Simulation summary

According to HSE06-D3(BJ)//r2SCAN+rVV10 with a ωB97M-V cluster correction, the etch step (*Si)GeF3 + HF(g) + H2O(g) → *SiH + GeF4(g) + H2O(g) (HF breaking the last Ge-Si back bond, with H2O as the proton's relay; once the site has reacted with 2 HF) on Si₀.₅Ge₀.₅(100)-2×1 with one H saturating the dangling bond of each dimer atom (at the Ge atom initially coordinated to three F at 1.73, 1.75 and 1.75 Å and one Si at 2.39 Å, breaking the 2.39 Å bond, 1.22 nm² supercell) (remark: r2SCAN+rVV10 missed its lab check on barriers; a lower path may exist; may include the relief of strain in an etched pit; one random arrangement of the alloy) has a reverse barrier from the adsorbed products of 2.44 eV.
According to ωB97M-V//r2SCAN+rVV10, the reaction O-SiMe2(NMe2)* + H2O → O-SiMe2(OH)* + HNMe2 (co-reactant's ligand exchange; following O-H* + SiMe2(NMe2)2 → O-SiMe2(NMe2)* + HNMe2; the grafted Si is bonded to one O of the surface) on amorphous SiO₂ with an areal OH density of 4.1 groups/nm² (cell cross-section 1.45 nm² parallel to the surface) (remark: r2SCAN+rVV10 missed its lab check on barriers; a higher saddle may lie on the way; one patch of a glass that a learned potential made; the saddle covers only a later part of the step; the saddle covers only part of the step) has a reverse barrier from the adsorbed products of 0.94 eV.